When a recoiling N atom in Si2N2O (sinoite structure, axes c < b < a, bonded to 3 Si, 200-atom cell at 0 K, kicked about 3° off [010], 26° from pointing at a bonded neighbour, on a line that passes 0.6 Å from the N atom 2.8 Å ahead, one trajectory after a recoil of 27.1 eV) is calculated with RPBE on r2SCAN geometries (remark: not checked against measurements), the total formation energy of the relaxed residual defects is 6.65 eV.